{"compound": "Au1 Se2 Tl1", "space_group": "I-4m2", "method": "DFT (LDA)", "density of states within about 0.2 eV of the Fermi level [states/eV per atom]": 0.757, "mean Fermi velocity [10⁵ m/s]": 3.991}
{"compound": "Sn4Ge2SeTe5", "space_group": "P3m1", "system": "In substituting for Sn (site 1 of 4), 1 in 12", "method": "DFT-PBE", "remark": "doubtful", "net spin moment of the cell [μB]": 0.312, "largest spin moment on one atom [μB]": 0.035}
{"compound": "rutile SnO2", "system": "neutral missing tin atom (VSn), Sn-rich limit, 24-atom supercell", "method": "PET-OMat-S+D3(BJ) (machine-learned potential)", "defect formation energy [eV]": 12.26}
{"compound": "Al3 N2 P1(110) slab", "space_group": "Cmc2_1", "system": "5.0 Å thick", "method": "DFT-HSE06", "electron affinity [eV]": 3.57}